Simulation summary

gaseous AlMe2(OiPr)
functional: PBE0-D3(BJ)
permanent electric dipole moment: 0.89 D
HOMO energy level: -7.51 eV
calculated HOMO-LUMO energy gap: 7.06 eV
zero-point vibrational energy: 444.2 kJ/mol
standard entropy S° at 298 K: 440 J/(mol K)
harmonic frequency of the mode with the highest IR intensity: 1202 cm^-1